Computed values

Task: estimate the r²SCAN+rVV10 result for C5H9N2O8Yb [No. 20].
Answer: enthalpy of formation -1.0 eV atom⁻¹